First-principles data

The (001) surface of Nb3Ru [Cmcm] (4.5 Å film) was studied in PET-OMAD-S (machine-learned potential), where its surface energy equals 2.31 J/m2. Within SevenNet-l3i5 (machine-learned potential), Zn$_{12}$CoMg [C2/m] is found to have a bulk modulus of 68 GPa. The (11-20) surface plane of GaCr$_2$C [R3m] (8.5 Å thin film) was studied in BEEF-vdW (remark: doubtful: it includes the strain energy of another functional's geometry), where its surface energy equals 2.25 J/m2. Within HISS, the (11-20) surface plane of InCa$_3$O [P6$_3$/mmc] (13.7 Å thin film) is found to have a work function of 3.43 eV. The (010) surface plane of In$_5$N$_2$As$_2$Sb [Cm] (4.0 Å thin film) was studied in HSE06, where its ionization energy equals 5.64 eV. Within MS-PBEl, the neutral Si vacancy (site 11 of 11) in ordered Ge$_{0.5}$Si$_{5.5}$C [Cm] (periodic cell with 28 atoms) is found to have a density of states within about 0.4 eV of the Fermi level of 0.121 states/eV per atom. A neutral Al vacancy (site 5 of 7) in Al7P2As5 [Cm] (42-atom cell, from the pure elements) was studied in SevenNet-l3i5+D3(BJ) (machine-learned potential), where its defect formation energy equals 2.72 eV. Within HSE06, the (101) surface plane of GaTi$_3$N [P4/mbm] (13.5 Å thin film) is found to have a theoretical band gap of 0.00 eV.